GGA-PBEsol gives Cr2FePtNi2 in P4mm a net magnetic moment μ of 0.54 μB per atom.

r²SCAN predicts that O8 Pb3 Sr1 V2 in Amm2, #38 has a net magnetic moment μ of 0.14 μB per atom.

r²SCAN gives Cs1 F6 Sn1 Tl1 in P312, #149 a volume per atom of 23.1 Å³ per atom.

PET-OMat-S (machine-learned potential) gives Au4 Hf1 Sc5 in P4/mmm, #123 a volume per atom of 20.4 Å³ per atom.

HSE06+D3(BJ) gives SbTeSe4 in C2 a calculated band gap Eg of 0.00 eV.

SevenNet-0 (machine-learned potential) gives Co1 Si2 V2 in P4/mbm, #127 a ΔHf of -0.51 eV/atom.

PET-OMat-S (machine-learned potential) gives Gd1 P1 Rh1 in I41md, #109 a c44 of 42.14 GPa, a Poisson's ratio (Voigt–Reuss–Hill average) of 0.356, a vL (polycrystal) of 4.487 km/s, a transverse elastic wave velocity in the polycrystal of 2.122 km/s and a Debye temperature ΘD from the average sound velocity of 265.6 K.

HSE12s predicts that Mo1 S4 Te2 W2 in Cm, #8 (under uniaxial strain of +2% in the [010] direction) has a calculated band gap Eg of 1.12 eV.

GGA-PBEsol gives Ni1 Ta4 in I4/m, #87 a density of states N(E) averaged over approximately EF ± 0.2 eV of 1.065 states/eV per atom.

r²SCAN gives stannite Cu2HgSnSe4 in I-42m, #121 (under biaxial strain of +2% in the (001) plane) a calculated band gap Eg of 0.00 eV. Experimentally, unstrained Cu2HgSnSe4 (tetragonal, I-42m) has a band gap of 0.17 eV.

HLE17 predicts that ZrTe2 in R-3m has a density of states N(E) averaged over approximately EF ± 0.2 eV of 0.210 states/eV per atom.

LDA predicts that C1 Mo1 N1 Ti1 in R3m, #160 has a volume per atom of 9.6 Å³ per atom.